Computed values

When MgCdGe2As2P2 in C2 is calculated with r2SCAN+rVV10, the modulus of rigidity is 33 GPa and the tensile modulus is 85 GPa.